Relaxed structures from a DFT study of the reaction Si2H6(g) → SiH3* + SiH3* (dissociative adsorption) at two atoms of one trimer (bare As and bare As) on clean GaAs(111)B-2×2

They can include metastable forms and reference structures, such as a clean host or a free molecule. Learned potentials proposed many of the starting structures, and made any amorphous part.

A slab (As48Ga36H24Si2), relaxed in r2SCAN+rVV10 with the first 45 atoms held:
110
Lattice="13.834 0 0 6.917 11.9806 0 0 0 30" pbc="T T F"
H 3.171 0.087 6
H 5.406 1.204 6
H 12.173 2.704 6
H 10.088 4.08 6
H 12.323 5.197 6
H 5.256 6.697 6
H 17.005 8.073 6
H 5.406 9.191 6
H 12.173 10.691 6
As 4.611 0 6.51
As 11.528 3.994 6.51
As 4.611 7.987 6.51
H 11.528 0 7.4
H 1.153 1.997 7.4
H 8.07 1.997 7.4
H 4.611 3.994 7.4
H 8.07 5.99 7.4
H 14.987 5.99 7.4
H 11.528 7.987 7.4
H 8.07 9.984 7.4
H 14.987 9.984 7.4
Ga 4.611 0 8.97
Ga 11.528 0 8.97
Ga 1.153 1.997 8.97
Ga 8.07 1.997 8.97
Ga 4.611 3.994 8.97
Ga 11.528 3.994 8.97
Ga 8.07 5.99 8.97
Ga 14.987 5.99 8.97
Ga 4.611 7.987 8.97
Ga 11.528 7.987 8.97
Ga 8.07 9.984 8.97
Ga 14.987 9.984 8.97
As 0 0 9.785
As 6.917 0 9.785
As 3.458 1.997 9.785
As 10.375 1.997 9.785
As 6.917 3.994 9.785
As 13.834 3.994 9.785
As 3.459 5.99 9.785
As 10.376 5.99 9.785
As 6.917 7.987 9.785
As 13.834 7.987 9.785
As 10.376 9.984 9.785
As 17.293 9.984 9.785
Ga 13.784 0 12.198
Ga 3.502 2.018 12.224
Ga 10.415 1.975 12.223
Ga 6.863 3.991 12.2
Ga 3.5 5.969 12.224
Ga 10.417 6.012 12.224
Ga 13.782 7.99 12.2
Ga 10.42 9.964 12.223
Ga 17.332 10.008 12.224
Ga 6.895 0 12.273
Ga 13.813 3.994 12.269
Ga 6.898 7.986 12.269
As 2.299 0.001 12.834
As 9.214 3.994 12.835
As 16.134 7.988 12.834
As 9.229 0.001 13.083
As 5.77 2.003 13.137
As 12.686 1.989 13.125
As 2.315 3.992 13.074
As 5.771 5.98 13.128
As 12.689 6 13.126
As 9.231 7.989 13.076
As 5.769 9.992 13.122
As 12.687 9.977 13.136
Ga 2.306 0.001 15.192
Ga 9.219 3.992 15.193
Ga 16.139 7.988 15.191
Ga 12.59 1.841 15.605
Ga 5.673 2.15 15.624
Ga 2.486 3.991 15.574
Ga 5.67 5.834 15.61
Ga 12.591 6.146 15.608
Ga 9.403 7.987 15.576
Ga 12.584 9.833 15.623
Ga 19.511 10.138 15.603
Ga 16.323 11.977 15.589
As 4.517 0 16.206
As 1.189 1.926 16.173
As 8.114 2.068 16.19
As 11.444 3.994 16.181
As 8.111 5.922 16.173
As 15.031 6.058 16.172
As 18.362 7.986 16.18
As 15.027 9.909 16.187
As 8.11 10.054 16.172
As 4.599 3.995 16.766
As 11.518 7.983 16.765
As 18.445 11.978 16.759
As 3.696 0 18.517
As 1.546 1.243 18.496
As 8.517 2.782 18.501
As 10.67 4.016 18.501
As 8.52 5.265 18.494
As 15.443 6.713 18.494
As 17.587 7.971 18.5
As 15.434 9.196 18.495
As 8.465 10.737 18.494
H 13.8 11.967 18.644
H 10.135 0.043 19.651
Si 13.889 11.963 20.134
H 6.269 1.193 20.631
H 13.168 10.762 20.631
Si 16.135 11.947 20.819
H 16.433 10.701 21.573
H 9.487 1.126 21.71

A slab (As48Ga36H24Si2), relaxed in r2SCAN+rVV10 with the first 45 atoms held:
110
Lattice="13.834 0 0 6.917 11.9806 0 0 0 30" pbc="T T F"
H 3.171 0.087 6
H 5.406 1.204 6
H 12.173 2.704 6
H 10.088 4.08 6
H 12.323 5.197 6
H 5.256 6.697 6
H 17.005 8.073 6
H 5.406 9.191 6
H 12.173 10.691 6
As 4.611 0 6.51
As 11.528 3.994 6.51
As 4.611 7.987 6.51
H 11.528 0 7.4
H 1.153 1.997 7.4
H 8.07 1.997 7.4
H 4.611 3.994 7.4
H 8.07 5.99 7.4
H 14.987 5.99 7.4
H 11.528 7.987 7.4
H 8.07 9.984 7.4
H 14.987 9.984 7.4
Ga 4.611 0 8.97
Ga 11.528 0 8.97
Ga 1.153 1.997 8.97
Ga 8.07 1.997 8.97
Ga 4.611 3.994 8.97
Ga 11.528 3.994 8.97
Ga 8.07 5.99 8.97
Ga 14.987 5.99 8.97
Ga 4.611 7.987 8.97
Ga 11.528 7.987 8.97
Ga 8.07 9.984 8.97
Ga 14.987 9.984 8.97
As 0 0 9.785
As 6.917 0 9.785
As 3.458 1.997 9.785
As 10.375 1.997 9.785
As 6.917 3.994 9.785
As 13.834 3.994 9.785
As 3.459 5.99 9.785
As 10.376 5.99 9.785
As 6.917 7.987 9.785
As 13.834 7.987 9.785
As 10.376 9.984 9.785
As 17.293 9.984 9.785
Ga 13.781 0 12.201
Ga 3.501 2.017 12.222
Ga 10.418 1.975 12.226
Ga 6.864 3.996 12.199
Ga 3.5 5.969 12.224
Ga 10.416 6.013 12.223
Ga 13.783 7.986 12.199
Ga 10.418 9.965 12.222
Ga 17.334 10.007 12.227
Ga 6.896 0 12.27
Ga 13.811 3.992 12.27
Ga 6.896 7.988 12.27
As 2.297 0.001 12.833
As 9.216 3.995 12.834
As 16.135 7.988 12.836
As 9.228 0.001 13.083
As 5.771 2.006 13.125
As 12.688 1.988 13.137
As 2.314 3.991 13.071
As 5.769 5.983 13.129
As 12.687 5.998 13.127
As 9.231 7.991 13.073
As 5.771 9.993 13.135
As 12.688 9.974 13.125
Ga 2.306 0 15.191
Ga 9.22 3.995 15.192
Ga 16.139 7.987 15.195
Ga 12.592 1.842 15.624
Ga 5.675 2.156 15.605
Ga 2.487 3.988 15.569
Ga 5.666 5.839 15.612
Ga 12.587 6.141 15.609
Ga 9.404 7.991 15.571
Ga 12.589 9.825 15.606
Ga 19.512 10.137 15.623
Ga 16.309 11.977 15.588
As 4.533 0 16.171
As 1.2 1.921 16.187
As 8.107 2.075 16.187
As 11.437 3.991 16.198
As 8.109 5.93 16.162
As 15.028 6.051 16.161
As 18.355 7.989 16.199
As 15.021 9.904 16.193
As 8.119 10.058 16.189
As 4.599 3.992 16.76
As 11.518 7.985 16.759
As 18.429 11.979 16.759
As 3.777 -0.001 18.494
As 1.629 1.245 18.507
As 8.465 2.8 18.504
As 10.639 4.012 18.515
As 8.502 5.281 18.485
As 15.421 6.693 18.485
As 17.554 7.965 18.515
As 15.384 9.175 18.507
As 8.545 10.737 18.507
H 9.069 0.003 19.498
H 12.578 1.102 19.817
H 19.388 10.657 19.776
Si 18.999 11.876 20.529
Si 9.766 0 20.81
H 9.396 1.241 21.54
H 16.201 10.813 21.593
H 19.648 11.825 21.866

A slab (As48Ga36H24Si2), relaxed in r2SCAN+rVV10 with the first 45 atoms held:
110
Lattice="13.834 0 0 6.917 11.9806 0 0 0 30" pbc="T T F"
H 3.171 0.087 6
H 5.406 1.204 6
H 12.173 2.704 6
H 10.088 4.08 6
H 12.323 5.197 6
H 5.256 6.697 6
H 17.005 8.073 6
H 5.406 9.191 6
H 12.173 10.691 6
As 4.611 0 6.51
As 11.528 3.994 6.51
As 4.611 7.987 6.51
H 11.528 0 7.4
H 1.153 1.997 7.4
H 8.07 1.997 7.4
H 4.611 3.994 7.4
H 8.07 5.99 7.4
H 14.987 5.99 7.4
H 11.528 7.987 7.4
H 8.07 9.984 7.4
H 14.987 9.984 7.4
Ga 4.611 0 8.97
Ga 11.528 0 8.97
Ga 1.153 1.997 8.97
Ga 8.07 1.997 8.97
Ga 4.611 3.994 8.97
Ga 11.528 3.994 8.97
Ga 8.07 5.99 8.97
Ga 14.987 5.99 8.97
Ga 4.611 7.987 8.97
Ga 11.528 7.987 8.97
Ga 8.07 9.984 8.97
Ga 14.987 9.984 8.97
As 0 0 9.785
As 6.917 0 9.785
As 3.458 1.997 9.785
As 10.375 1.997 9.785
As 6.917 3.994 9.785
As 13.834 3.994 9.785
As 3.459 5.99 9.785
As 10.376 5.99 9.785
As 6.917 7.987 9.785
As 13.834 7.987 9.785
As 10.376 9.984 9.785
As 17.293 9.984 9.785
Ga 13.782 0.002 12.201
Ga 3.501 2.018 12.223
Ga 10.418 1.975 12.227
Ga 6.867 3.995 12.199
Ga 3.5 5.969 12.224
Ga 10.418 6.012 12.224
Ga 13.784 7.986 12.199
Ga 10.417 9.965 12.222
Ga 17.334 10.007 12.227
Ga 6.896 0.001 12.269
Ga 13.812 3.992 12.27
Ga 6.896 7.988 12.269
As 2.299 0.001 12.836
As 9.218 3.993 12.837
As 16.135 7.988 12.836
As 9.227 0 13.083
As 5.772 2.007 13.126
As 12.688 1.988 13.137
As 2.313 3.991 13.074
As 5.769 5.983 13.128
As 12.687 5.998 13.129
As 9.231 7.989 13.071
As 5.771 9.992 13.133
As 12.688 9.974 13.124
Ga 2.308 0.003 15.194
Ga 9.225 3.996 15.195
Ga 16.142 7.987 15.193
Ga 9.394 0.001 15.587
Ga 12.591 1.842 15.624
Ga 5.678 2.157 15.608
Ga 2.487 3.987 15.573
Ga 5.67 5.836 15.611
Ga 12.59 6.146 15.612
Ga 9.404 7.994 15.57
Ga 12.591 9.825 15.605
Ga 19.51 10.138 15.617
As 4.537 0.001 16.173
As 1.199 1.922 16.192
As 8.111 2.077 16.191
As 11.442 3.996 16.201
As 8.111 5.931 16.162
As 15.032 6.052 16.164
As 18.359 7.988 16.198
As 15.025 9.905 16.185
As 8.118 10.058 16.185
As 4.6 3.993 16.762
As 11.516 7.988 16.761
As 18.429 11.977 16.76
As 1.628 1.237 18.509
As 8.474 2.803 18.507
As 10.639 4.024 18.516
As 8.5 5.285 18.485
As 15.423 6.705 18.487
As 17.559 7.975 18.514
As 15.388 9.187 18.502
As 8.547 10.731 18.502
As 10.695 11.976 18.493
H 15.975 11.963 19.607
H 12.392 1.474 19.728
H 19.545 11.047 19.898
Si 12.086 0.281 20.557
Si 9.786 0.056 20.9
H 9.255 1.209 21.672
H 16.429 10.79 21.661
H 12.762 0.44 21.873
